First-principles data

## 3R-MoS₂ (R3m), Ru at the Mo position
DD-RSH-CAM results
PL FWHM (300 K, electron capture, initial charge +1): 0.25 eV

## MgAl₂O₄ spinel, Sr at the Al position
DD-RSH-CAM results
remark: a lower state may be missing; this method missed its lab check on levels
PL FWHM (300 K, electron capture, initial charge 0): 0.79 eV

## InAl3As4 (P-43m), Fe on Al's site, an ordered alloy
DD-RSH-CAM results
remark: this method missed its lab check on levels
PL FWHM (300 K, electron capture, initial charge 0): 0.21 eV

## luzonite Ga₃AlAs₄, C at the Al position, ordered phase of the alloy
HSE06 results
remark: a charge may not be stable; this method missed its lab check on levels
emission linewidth at 300 K for hole capture by the 0 charge state: 0.23 eV

## MgZnO₂ (magnesium zinc oxide) (Pmc2₁), Ru at the Mg position, ordered phase of the alloy
DD-RSH-CAM results
emission linewidth at 300 K for hole capture by the 0 charge state: 0.70 eV

## stibnite Sb2S3 (Pnma), C on Sb's site, on the 4c site with 5 S neighbours at a mean 2.70 Å
DD-RSH-CAM results
remark: a charge may not be stable; this method missed its lab check on levels
emission linewidth at 300 K for hole capture by the -1 charge state: 0.32 eV

## zincblende AlP (F4̄3m), Cu at the Al position
DD-RSH-CAM results
remark: this method missed its lab check on levels
PL FWHM (300 K, electron capture, initial charge 0): 0.29 eV

## rhombohedral perovskite LaAlO₃, Pt at the La position
HSE06 results
PL FWHM (300 K, electron capture, initial charge 0): 0.76 eV

## Ga₃AlP₄ (gallium aluminum phosphide) (P4̄3m), O at the P position, ordered phase of the alloy
DD-RSH-CAM results
remark: a charge may not be stable; this method missed its lab check on levels
emission linewidth at 300 K for hole capture by the 0 charge state: 0.38 eV

## alpha-AlF3 (R-3c), Nb on Al's site
HSE06 results
emission linewidth at 300 K for hole capture by the 0 charge state: 0.84 eV

## Al₇BN₈ (Cm), interstitial Ti atom, ordered phase of the alloy
HSE06 results
remark: a lower state may be missing; the guest may have taken a host atom's site; this method missed its lab check on levels
emission linewidth at 300 K for hole capture by the +1 charge state: 0.62 eV

## InAl₃P₄ (indium aluminum phosphide) (P4̄3m), Bi at the In position, ordered phase of the alloy
HSE06 results
emission linewidth at 300 K for hole capture by the 0 charge state: 0.24 eV

## cubic CeO₂, Rh at the Ce position
HSE06 results
emission linewidth at 300 K for hole capture by the -1 charge state: 0.47 eV

## ScAl7N8 (Cm), Ca on Sc's site, an ordered alloy
DD-RSH-CAM results
remark: a lower state may be missing; this method missed its lab check on levels
PL FWHM (300 K, electron capture, initial charge 0): 0.63 eV

## CuAu-ordered GaAlAs₂ (P4̄m2), P at the Al position, ordered phase of the alloy
DD-RSH-CAM results
PL FWHM (300 K, electron capture, initial charge +2): 0.25 eV

## MgZnSe₂ (magnesium zinc selenide) (P4̄m2), K at the Zn position, ordered phase of the alloy
HSE06 results
remark: a lower state may be missing; a charge may not be stable; not checked against measurements
PL FWHM (300 K, electron capture, initial charge 0): 0.35 eV